Relaxed structures from a DFT study of P on Si's site next to a vacancy of Si in ZrSiO4 (I41/amd)

They can include metastable forms, forms that only their symmetry keeps from distorting, and reference structures, such as a clean host or a free molecule. Many lattices were held, and may come from another functional. Learned potentials proposed many of the starting structures, and made any amorphous part.

A supercell with the defect (64 O, 1 P, 14 Si and 16 Zr atoms, charge -3), relaxed in r2SCAN:
95
Lattice="6.6228 6.6228 5.988 -6.6228 -6.6228 5.988 6.6228 -6.6228 -5.988" pbc="T T T"
O 6.622 -6.197 -4.782
Si 6.622 -4.981 -3.724
O 5.4 -4.995 -2.649
O 7.844 -4.994 -2.649
Zr 3.341 -4.978 -2.258
O 3.333 -9.515 -1.806
O 3.327 -7.036 -1.805
O 3.27 -2.885 -1.842
O 9.973 -2.885 -1.841
O 6.622 -2.91 -1.205
Si 3.324 -8.277 -0.767
Si 3.288 -1.655 -0.773
Si 9.956 -1.655 -0.773
Zr 6.622 -4.927 -0.741
O 2.114 -4.955 -0.36
O 4.536 -4.965 -0.321
O 4.526 -1.651 0.24
O 8.718 -1.651 0.24
O 2.135 -8.276 0.33
O 4.55 -8.282 0.309
O 2.073 -1.657 0.295
O 11.171 -1.657 0.295
Zr -0.001 -8.281 0.44
Si 3.307 -4.97 0.736
Zr -0.001 -1.65 0.754
Zr 6.622 -1.692 1.064
O 6.622 -6.193 1.186
O 6.622 -3.794 1.172
O -0.001 -3.733 1.206
O -0.001 -10.365 1.259
O -0.001 -6.178 1.257
O 6.622 0.516 1.252
O 3.301 -6.188 1.802
O 3.292 -3.768 1.813
O 3.299 0.461 1.827
O 9.944 0.461 1.827
Zr 3.27 -8.272 2.242
Zr 3.419 -1.659 2.205
Zr 9.825 -1.659 2.205
Si 6.622 -4.978 2.272
Si -0.001 -4.944 2.273
P 6.622 1.671 2.262
O 5.301 -1.657 2.566
O 7.943 -1.657 2.566
O -1.257 -8.263 2.727
O 1.255 -8.265 2.727
O -1.224 -1.661 2.691
O 1.222 -1.662 2.691
O 5.429 1.675 3.22
O 7.815 1.674 3.22
O 5.384 -4.987 3.302
O 7.86 -4.988 3.302
O -1.223 -4.936 3.343
O 1.221 -4.936 3.343
Zr -3.329 -4.953 3.739
Zr 3.328 -4.953 3.739
Si -0.001 -1.661 3.746
Zr 3.28 1.645 3.73
Si -0.001 -8.271 3.757
O -3.347 -7.049 4.148
O 3.345 -7.049 4.148
O 3.29 -2.892 4.182
O 3.294 -0.413 4.183
O 0 -7.02 4.812
O -0.001 -0.433 4.828
O 6.622 3.723 4.791
O 6.623 -2.974 4.915
O -0.001 -2.874 4.854
O 6.621 -0.312 4.912
Zr -0.001 -5.002 5.209
Si 3.298 -1.654 5.221
Zr 6.622 -4.85 5.279
Zr 6.622 1.546 5.323
O 4.507 1.668 5.629
O -4.504 -4.971 5.66
O -2.067 -4.966 5.691
O 2.066 -4.965 5.69
O 4.503 -4.971 5.66
O 2.085 1.658 5.667
O 2.072 -1.659 6.297
O 4.486 -1.653 6.318
Si -3.305 -4.96 6.736
Si 3.303 -4.96 6.735
Si 3.313 1.654 6.724
Zr -0.001 -1.614 6.751
O -0.001 -3.768 7.258
O -3.314 -3.744 7.806
O 3.312 -3.743 7.806
O 3.32 0.435 7.79
O 3.329 2.855 7.801
Zr 3.351 -1.648 8.23
O -1.217 -1.65 8.649
O 1.215 -1.65 8.649
Si -0.001 -1.659 9.745
O -0.001 -0.439 10.802

A supercell with the defect (64 O, 1 P, 14 Si and 16 Zr atoms, charge -3), relaxed in HSE06:
95
Lattice="6.6228 6.6228 5.988 -6.6228 -6.6228 5.988 6.6228 -6.6228 -5.988" pbc="T T T"
O 6.622 -6.198 -4.782
Si 6.622 -4.985 -3.72
O 5.403 -4.997 -2.642
O 7.841 -4.997 -2.642
Zr 3.343 -4.98 -2.259
O 3.33 -9.512 -1.809
O 3.327 -7.038 -1.81
O 3.267 -2.883 -1.848
O 9.977 -2.883 -1.848
O 6.622 -2.909 -1.202
Si 3.325 -8.276 -0.768
Si 3.283 -1.655 -0.778
Si 9.962 -1.655 -0.778
Zr 6.622 -4.923 -0.738
O 2.118 -4.956 -0.363
O 4.534 -4.965 -0.324
O 4.516 -1.651 0.238
O 8.729 -1.651 0.238
O 2.137 -8.275 0.331
O 4.546 -8.281 0.314
O 2.072 -1.658 0.297
O 11.172 -1.658 0.297
Zr -0.001 -8.283 0.429
Si 3.308 -4.97 0.736
Zr -0.001 -1.65 0.756
Zr 6.622 -1.695 1.066
O 6.623 -6.19 1.185
O 6.622 -3.797 1.171
O -0.001 -3.734 1.206
O 6.622 0.517 1.249
O 0 -10.375 1.258
O 0 -6.17 1.259
O 3.301 -6.184 1.806
O 3.294 -3.772 1.816
O 3.299 0.465 1.831
O 9.945 0.465 1.83
Zr 3.266 -8.27 2.243
Zr 3.419 -1.658 2.198
Zr 9.826 -1.658 2.198
Si 6.622 -4.978 2.274
Si -0.001 -4.941 2.278
P 6.622 1.67 2.262
O 5.295 -1.657 2.545
O 7.949 -1.659 2.545
O -1.258 -8.266 2.729
O 1.257 -8.266 2.73
O -1.219 -1.661 2.687
O 1.217 -1.661 2.688
O 5.431 1.672 3.221
O 7.813 1.672 3.221
O 5.387 -4.986 3.307
O 7.857 -4.986 3.308
O -1.22 -4.932 3.35
O 1.219 -4.932 3.35
Zr -3.332 -4.95 3.739
Zr 3.331 -4.95 3.738
Si -0.001 -1.66 3.748
Zr 3.278 1.643 3.73
Si -0.001 -8.271 3.758
O -3.351 -7.051 4.141
O 3.35 -7.051 4.141
O 3.292 -2.89 4.179
O 3.295 -0.415 4.178
O -0.001 -7.018 4.81
O -0.001 -0.435 4.834
O 6.622 3.726 4.796
O 6.621 -2.982 4.933
O -0.001 -2.87 4.859
O 6.622 -0.303 4.931
Zr -0.001 -5.004 5.208
Si 3.296 -1.654 5.22
Zr 6.622 -4.854 5.286
Zr 6.622 1.548 5.334
O 4.503 1.667 5.625
O -4.5 -4.971 5.656
O -2.07 -4.965 5.687
O 2.068 -4.965 5.687
O 4.499 -4.97 5.656
O 2.087 1.658 5.664
O 2.075 -1.658 6.301
O 4.484 -1.652 6.319
Si -3.303 -4.959 6.736
Si 3.301 -4.958 6.736
Si 3.313 1.653 6.724
Zr -0.001 -1.611 6.753
O 0 -3.772 7.257
O -3.316 -3.746 7.81
O 3.314 -3.746 7.81
O 3.32 0.438 7.794
O 3.327 2.851 7.804
Zr 3.355 -1.647 8.231
O -1.213 -1.65 8.644
O 1.212 -1.65 8.644
Si -0.001 -1.66 9.744
O -0.001 -0.444 10.807

A supercell with the defect (64 O, 1 P, 14 Si and 16 Zr atoms, charge -3), relaxed in PBEsol:
95
Lattice="6.6228 6.6228 5.988 -6.6228 -6.6228 5.988 6.6228 -6.6228 -5.988" pbc="T T T"
O 6.622 -6.199 -4.795
Si 6.622 -4.981 -3.725
O 5.398 -4.995 -2.639
O 7.846 -4.995 -2.638
Zr 3.34 -4.977 -2.259
O 3.269 -2.888 -1.852
O 9.975 -2.888 -1.852
O 3.331 -9.517 -1.817
O 3.326 -7.033 -1.817
O 6.621 -2.913 -1.194
Si 3.324 -8.277 -0.767
Si 3.287 -1.655 -0.773
Si 9.956 -1.655 -0.773
Zr 6.622 -4.931 -0.742
O 2.111 -4.956 -0.371
O 4.538 -4.966 -0.333
O 4.532 -1.65 0.249
O 8.712 -1.65 0.248
O 2.132 -8.275 0.341
O 4.552 -8.282 0.321
O 2.072 -1.657 0.308
O 11.172 -1.657 0.309
Zr -0.001 -8.281 0.448
Si 3.307 -4.969 0.736
Zr -0.001 -1.65 0.755
Zr 6.622 -1.692 1.053
O 0 -10.359 1.249
O -0.001 -6.185 1.248
O 6.622 -6.195 1.175
O 6.622 -3.791 1.159
O -0.001 -3.732 1.194
O 6.622 0.512 1.24
O 3.301 -6.189 1.814
O 3.292 -3.765 1.824
O 3.299 0.458 1.837
O 9.945 0.458 1.837
Zr 3.274 -8.271 2.243
Zr 3.423 -1.658 2.206
Zr 9.821 -1.658 2.206
Si 6.622 -4.977 2.271
Si -0.001 -4.945 2.273
P 6.622 1.671 2.262
O 5.307 -1.657 2.562
O 7.937 -1.658 2.561
O -1.261 -8.264 2.717
O 1.259 -8.264 2.718
O -1.227 -1.662 2.679
O 1.226 -1.662 2.679
O 5.425 1.674 3.232
O 7.819 1.674 3.233
O 5.382 -4.986 3.313
O 7.863 -4.986 3.314
O -1.226 -4.935 3.354
O 1.224 -4.935 3.354
Zr -3.328 -4.954 3.739
Zr 3.326 -4.954 3.739
Si -0.001 -1.661 3.744
Zr 3.281 1.646 3.729
Si -0.001 -8.271 3.758
O -3.348 -7.046 4.137
O 3.347 -7.046 4.137
O 3.291 -2.895 4.171
O 3.296 -0.41 4.171
O -0.002 -7.016 4.823
O -0.001 -0.431 4.838
O 6.622 3.72 4.804
O 6.622 -2.967 4.919
O -0.001 -2.877 4.865
O 6.622 -0.318 4.917
Zr -0.001 -4.998 5.212
Si 3.298 -1.654 5.221
Zr 6.622 -4.846 5.276
Zr 6.622 1.542 5.324
O -4.509 -4.97 5.648
O 4.507 -4.97 5.648
O 4.51 1.667 5.617
O -2.066 -4.965 5.678
O 2.065 -4.965 5.678
O 2.083 1.657 5.655
O 2.07 -1.659 6.308
O 4.489 -1.652 6.329
Si -3.306 -4.96 6.735
Si 3.305 -4.96 6.735
Si 3.314 1.654 6.724
Zr -0.001 -1.615 6.752
O 0 -3.765 7.246
O -3.314 -3.741 7.817
O 3.312 -3.741 7.817
O 3.319 0.433 7.802
O 3.328 2.858 7.812
Zr 3.347 -1.649 8.231
O -1.219 -1.65 8.639
O 1.217 -1.65 8.639
Si -0.001 -1.658 9.747
O -0.001 -0.434 10.814

A supercell with the defect (64 O, 1 P, 14 Si and 16 Zr atoms, charge -3), relaxed in RPBE:
95
Lattice="6.6228 6.6228 5.988 -6.6228 -6.6228 5.988 6.6228 -6.6228 -5.988" pbc="T T T"
O 6.622 -6.199 -4.788
Si 6.622 -4.972 -3.733
O 5.395 -4.988 -2.653
O 7.849 -4.988 -2.653
Zr 3.344 -4.976 -2.258
O 3.335 -9.522 -1.807
O 3.329 -7.029 -1.807
O 3.275 -2.892 -1.836
O 9.969 -2.892 -1.836
O 6.621 -2.917 -1.203
Si 3.328 -8.277 -0.766
Si 3.296 -1.655 -0.765
Si 9.948 -1.655 -0.765
Zr 6.622 -4.924 -0.745
O 2.108 -4.957 -0.362
O 4.543 -4.966 -0.323
O 2.129 -8.276 0.329
O 4.557 -8.283 0.314
O 2.072 -1.656 0.302
O 11.172 -1.657 0.303
O 4.543 -1.65 0.253
O 8.701 -1.65 0.253
Zr -0.001 -8.282 0.405
Si 3.307 -4.97 0.736
Zr -0.001 -1.651 0.756
Zr 6.622 -1.693 1.092
O -0.001 -10.347 1.245
O 0 -6.197 1.243
O 6.622 -6.2 1.183
O 6.622 -3.788 1.173
O -0.001 -3.733 1.2
O 6.622 0.507 1.248
O 3.301 -6.195 1.805
O 3.293 -3.761 1.815
O 3.3 0.454 1.829
O 9.944 0.454 1.829
Zr 3.267 -8.271 2.247
Zr 3.423 -1.658 2.21
Zr 9.821 -1.658 2.21
Si -0.001 -4.955 2.264
Si 6.622 -4.982 2.272
P 6.622 1.675 2.261
O 5.306 -1.657 2.602
O 7.938 -1.657 2.602
O -1.265 -8.265 2.728
O 1.263 -8.265 2.729
O -1.232 -1.661 2.686
O 1.231 -1.662 2.686
O 5.42 1.679 3.227
O 7.824 1.679 3.228
O 5.377 -4.992 3.304
O 7.867 -4.992 3.305
O -1.229 -4.943 3.337
O 1.228 -4.943 3.337
Zr -3.327 -4.954 3.739
Zr 3.326 -4.954 3.739
Si -0.001 -1.66 3.743
Zr 3.277 1.647 3.73
Si -0.001 -8.272 3.758
O -3.342 -7.042 4.153
O 3.341 -7.042 4.153
O 3.287 -2.899 4.181
O 3.292 -0.406 4.182
O -0.002 -7.014 4.814
O -0.001 -0.425 4.827
O 6.622 3.716 4.797
O 6.622 -2.97 4.877
O -0.001 -2.882 4.852
O 6.621 -0.317 4.874
Zr -0.001 -5.004 5.204
Si 3.294 -1.654 5.222
Zr 6.622 -4.848 5.274
Zr 6.622 1.542 5.316
O 4.513 1.667 5.626
O -4.513 -4.969 5.658
O -2.062 -4.965 5.687
O 2.06 -4.965 5.686
O 4.511 -4.969 5.658
O 2.078 1.657 5.665
O 2.065 -1.66 6.301
O 4.493 -1.653 6.317
Si -3.305 -4.96 6.735
Si 3.303 -4.959 6.735
Si 3.313 1.653 6.724
Zr -0.001 -1.614 6.752
O 0 -3.759 7.248
O -3.314 -3.737 7.809
O 3.311 -3.737 7.809
O 3.319 0.428 7.793
O 3.328 2.862 7.803
Zr 3.354 -1.649 8.235
O -1.225 -1.65 8.651
O 1.223 -1.65 8.651
Si -0.001 -1.658 9.749
O -0.001 -0.429 10.807
